Computed values

According to PBEsol, a cluster of 6 Mo atoms on the clean Ti termination of TiN(111) (lowest in energy among the flat-lying isomers) (remark: the slab's magnetism may be an artefact) has a shortest Mo-Mo distance within the cluster of 2.25 Å, a shortest distance to a surface Ti atom of 2.54 Å, a net Bader charge on the cluster of -2.89 e, a net Hirshfeld spin moment on the cluster of 0.0 μB and an adhesion energy against the free cluster frozen in this shape (positive if bound) of 18.47 eV.
At the PBEsol level, anatase-phase TiO2 in which tin replaces 1 of the titanium atoms in 8 formula units (sp. gr. P-42m, zero applied stress) (remark: not checked against measurements) shows a lowest zone-center optical phonon (24-atom cell, no LO-TO splitting) of 62 cm-1 and a highest zone-center optical phonon (24-atom cell, no LO-TO splitting) of 804 cm-1.
At the r2SCAN level, vacancy-compensated La-doped Hf0.5Zr0.5O2 in the antipolar Pbca structure, 6.25% La on cation sites, 1.56% V_O on O sites (coherent with the (001) plane of the polar phase at -3% biaxial strain, in its own most stable orientation, one SQS supercell (Hf15Zr15La2O63)) (remark: not checked against measurements) shows a shortest edge of the pseudocubic cell of 4.925 Å, a middle edge of the pseudocubic cell of 5.139 Å and a longest edge of the pseudocubic cell of 5.329 Å.
At the PBEsol level, the band of the antisymmetric Si-C stretch of CH3 bonded to Ru and Si (one mode per cell) at the reacting site before the step Cl* + SiMe3* → SiMe3Cl (earlier: SiMe3Cl dissociates at its bond to Cl) on bare Ru(0001) surface (cell covering 1.0 square nanometres) shows a mean length of the stretching bonds of 1.926 Å.
At the PBEsol at r²SCAN's lattice level, P_Si-O_C in 4H-SiC (4H polytype, charge state +1, point group Cs) shows a mean distance from O to 3 Si neighbours (for the defect's O) of 1.812 Å and a mean distance from P to 3 C neighbours (for the defect's P) of 1.843 Å.
According to ωB97M-V//ωB97X-D3(BJ), the gas-phase dissociation ZnMeI⁻ → ZnI + CH3⁻ (remark: not checked against measurements) has a dissociation energy at 0 K of 3.41 eV.
At the r²SCAN + T-matrix and Boltzmann transport level, a Sc_C center in diamond (C) (defect charge -1, carrier-phonon scattering not included) (remark: this method missed its lab check on dopants that give free carriers; may not be converged in the phonon mesh) shows a threshold defect concentration (lowering the lattice thermal conductivity at 300 K by 10%) of 1.3e+18 cm⁻³ and a threshold defect concentration (lowering the lattice thermal conductivity at 300 K by 50%) of 1.7e+19 cm⁻³.
At the HSE06 level, V_O containing one H in amorphous In_1Ga_1Zn_4O_x (site-averaged value) (remark: a learned potential made the glass; not checked against measurements) shows a reaction energy per H of filling the vacancy from H2 gas (negative if favourable) (charge 0 when empty and +1 when filled, Fermi level at the conduction band minimum) of -0.29 eV and a reaction energy per H of filling the vacancy from H2 gas (negative if favourable) (charge +2 when empty and +1 when filled, Fermi level at the conduction band minimum) of -0.76 eV.
According to transition-state theory on r²SCAN+rVV10, the ligand transfer F* + SiCl2(CH3)2 → Cl* + SiFCl(CH3)2, which hands Cl to the added Zr atom (originally bonded to 6 F) on β-ZrF4(100) + 1 ZrF4 unit (simulation cell with a 1.54 nm² cross-section parallel to the surface) (remark: this method missed its lab check on barriers) has a log10 of the rate of crossing the barrier in s⁻¹ (from the gas at 1 Torr, per free site, 150 °C) of -0.8, a log10 of the rate of crossing the barrier in s⁻¹ (from the gas at 1 Torr, per free site, 250 °C) of -0.7, a log10 of the rate of crossing the barrier in s⁻¹ (from the gas at 1 Torr, per free site, 350 °C) of -0.6, a log10 of the rate constant of crossing the barrier in s⁻¹ (from the adsorbed state, 150 °C) of 4.3, a log10 of the rate constant of crossing the barrier in s⁻¹ (from the adsorbed state, 250 °C) of 5.8 and a log10 of the rate constant of crossing the barrier in s⁻¹ (from the adsorbed state, 350 °C) of 6.7.
At the PBE0-D3(BJ)/SMD//B3LYP-D4 level, the aqueous cleavage of the Si-O bond of SiF3-OSi(OH)3 (a cluster model of SiO2) by H2F3⁻ (3 further explicit waters, etchant at 1 mol/L, associative path) (remark: this method missed its lab check) shows a Gibbs energy barrier at 25 °C (largest rise from the reactants or any minimum reached first) of 27.1 kJ/mol and a log10 of the Eyring rate per bond in s⁻¹ (25 °C, 1 mol/L of etchant) of 8.0.
At the HISS + transition-state theory with a kT/h prefactor level, a Si dangling bond (backed by two C and one N) near the interface of nitrided SiO2 on 4H-SiC(11-20) (0.6 Å into the 4H-SiC from interface 1, total charge 0, reaction: Si-H → bare Si + H on a nearby anion) (remark: one path at one site in one model; the same calculation in HSE06 missed its lab check) shows a log10 of the zero-point-corrected forward rate per second (at 125 °C) of -26.4 and a log10 of the zero-point-corrected forward rate per second (at 400 °C) of -10.1.
According to HSE06 on r²SCAN geometries, an In atom (neighbours O at 2.08, 2.08, 2.10 and 2.24 Å; nearest metal Zn at 3.18 Å; 1.9 Å from the defect) with the most spin in its sphere at an O vacancy (charge +1; the missing O was bonded to 3 In; nearest metals In at 1.9 Å, In at 2.1 Å, In at 2.2 Å, Zn at 3.5 Å and Zn at 3.6 Å) in In-Zn-O in the amorphous phase (In:Zn at. ratio 2:1) (remark: not checked against measurements; a learned potential made the glass; the structure isn't a minimum in HSE06; it may ionize in a larger cell; this method's Ga and In couplings were 30 to 70% too small in two measured radicals; the isotropic part lacks core polarization; this form is never the stable one in HSE06) has an isotropic ¹¹⁵In hyperfine coupling of 2163 MHz, a principal ¹¹⁵In hyperfine value (smallest in size) of 2096 MHz, a principal ¹¹⁵In hyperfine value (middle in size) of 2101 MHz and a principal ¹¹⁵In hyperfine value (largest in size) of 2293 MHz.
At the HSE06 ΔSCF on r²SCAN+rVV10 geometries level, a surface Ti atom (bonded to 6 O; 1.5 Å below the adsorbate-free surface's top heavy atom) beside the adsorbed product of the step O-H* + MoO2Cl2 → O-MoO2Cl* + HCl on hydroxylated anatase TiO2(001) at a terminal OH coverage of 4.7 nm⁻² (θ = 0.78 nm⁻²) (remark: its lab check passed, but had no case like this; the real surface's full reconstruction is left out; its calibration, in a metal, may not carry over; the product may have lower forms; less sure for a transition metal in a compound) shows a core-level Ti 2p3/2 binding energy (from the vacuum level of the adsorbate-free surface, calibrated to one measured line) of 463.72 eV.
According to HISS, a regular O atom near the interface of Al2O3 on cation-terminated In0.5Ga0.5As(001) (0.6 Å into the amorphous Al2O3 from interface 2, the lower cation-terminated (001) face of In0.5Ga0.5As against Al2O3, total charge +1, reaction: H in a bond of the channel → H on the interface's O) (remark: one path at one site in one model; the bonds that change differ from those named; not checked against measurements) has a forward barrier of 0.86 eV, a reverse barrier of 1.43 eV and a reaction energy (final less initial state) of -0.58 eV.
According to CCSD(T)//ωB97X-D3(BJ), the reaction SiFBrI2(g) + e⁻ → SiFBrI⁺(g) + I⁻(g) + e⁻ (remark: not checked against measurements) has a thermochemical threshold energy at 0 K of 7.75 eV.
At the r²SCAN+rVV10 level, the NbCl5/NiAl(110) adsorption system with a bare substrate (molecularly adsorbed at 1.08 per nm²) shows a deformation energy of the surface of 0.32 eV, a deformation energy of the adsorbate of 2.69 eV, an interaction energy of the deformed adsorbate and surface of -5.26 eV, a nonlocal dispersion term of the adsorption energy of -0.66 eV, a zero-point energy change on adsorption of 0.00 eV and a highest harmonic wavenumber of the adsorbate of 361 cm-1.